DFT results

crystal & space group & functional & DOS within ~0.2 eV of E$_F$ [states/eV per atom] \\
\hline
tetragonal CaZrPd$_2$ & #123 & HSEsol & 0.477 \\
Ta4WRu3 & I4/mmm & WC & 0.833 \\